Simulation summary

Task: estimate the HSE06 result for the (112̄0) facet of LaIrSbO₆ (space group P312, No. 149) (slab thickness = 5.3 Å) (remark: doubtful: it includes the strain energy of another functional's geometry).
Answer: surface energy 1.20 J m⁻²

Task: estimate the HSE06 result for a 2D sheet of NaAlP₂Se₆.
Answer: a-axis length 6.449 angstrom and z_max − z_min of the atomic positions 3.426 angstrom

Task: estimate the MACE-MPA-0 (machine-learned potential) result for MgHf₂Ir₃ (space group P4/mmm, No. 123) (remark: doubtful: it relaxed to a cell whose proportions differ from the given one's by over 8%).
Answer: bulk modulus K 172 GPa

Task: estimate the rev-vdW-DF2 result for a neutral Ru-on-Ag antisite in TiRuAgAl (space group I-4m2) (36-atom cell).
Answer: density of states within about 0.4 eV of the Fermi energy 0.576 states/eV per atom